[r²SCAN] KCd2Zn2As3 (R-3m), (11-20) surface, 10.5 Å film: surface energy γ = 0.49 J/m^2
[GGA-PBEsol] Pd4Au3Sn2 (C2/m), (010) surface, 4.1 Å film: surface energy γ = 1.25 J/m^2
[r2SCAN+SOC] CHfN3Zr3 (P4mm, no. 99), (110) face, 6.9 Å film (remark: doubtful: it includes the strain energy of another functional's geometry): surface energy γ = 1.58 J/m^2
[r2SCAN+rVV10] Co3Si (Cmcm, no. 63), (110) face, 14.2 Å film (remark: doubtful: it includes the strain energy of another functional's geometry): surface energy γ = 2.40 J/m^2
[PET-MAD-S 1.6 (machine-learned potential)] BaLa2Se3 (P-3m1, no. 164), (10-10) face, 7.5 Å film: surface energy γ = 1.15 J/m^2
[GGA-PBEsol] BaCaGe (Pnma, no. 62), (100) face, 17.0 Å film: surface energy γ = 0.88 J/m^2
[SevenNet-l3i5 (machine-learned potential)] YFeB (P4/nmm), (100) surface, 5.3 Å film: surface energy γ = 1.67 J/m^2
[GGA-PBEsol] Y2Zn3Zr (P-3m1, no. 164), (10-10) face, 4.2 Å film: surface energy γ = 1.37 J/m^2